Computed values

We ran r²SCAN on TiGaAl in P4/nmm (on the lattice of HfGaAl) and found that its ρ(300 K) is 41.6 μΩ-cm.

When YAuCu in #107 is calculated with r²SCAN, the ρ(300 K) is 16.8 μΩ-cm.

When IrAu3 in #221 is calculated with r²SCAN (remark: doubtful), the ρ(300 K) is 17.2 μΩ-cm.

We ran GGA-PBEsol on TiCd2Sn in #123 (on the lattice of TiAu2Sn) and found that its ρ(300 K) is 8.6 μΩ-cm.

We ran GGA-PBEsol on AgTi4SnC2 in P-6m2 (on the lattice of MgTi4SnC2) and found that its ρ(300 K) is 38.2 μΩ-cm.

We ran GGA-PBEsol on SrPtZn2Si in I4mm and found that its ρ(300 K) is 17.0 μΩ-cm.

When Ta3NbHf2C6 in P3m1 is calculated with GGA-PBEsol, the ρ(300 K) is 21.8 μΩ-cm.

When LaSiAl in #194 (on the lattice of LaGaAl) is calculated with GGA-PBEsol, the ρ(300 K) is 36.4 μΩ-cm.

We ran GGA-PBEsol on Ba4CuZn in #123 (on the lattice of Ba4AgZn) and found that its ρ(300 K) is 69.9 μΩ-cm.

We ran GGA-PBEsol on Y2HfN3 in #139 and found that its ρ(300 K) is 15.9 μΩ-cm.

When MoW2 in #67 (on the lattice of TaW2) is calculated with GGA-PBEsol, the ρ(300 K) is 7.1 μΩ-cm.

We ran r²SCAN on NbP2 in #71 (remark: doubtful) and found that its ρ(300 K) is 61.3 μΩ-cm.